Computed values

Sr2Cu in I4/mcm, point defect Ni_Cu, 1 in 8 by HSE06 => substitution energy 0.37 eV
Fe4Al3B2 in P4/mmm, point defect Zn_Al (next to 2 Al, 4 B and 8 Fe), 1 in 12 by r2SCAN+rVV10 => substitution energy 1.61 eV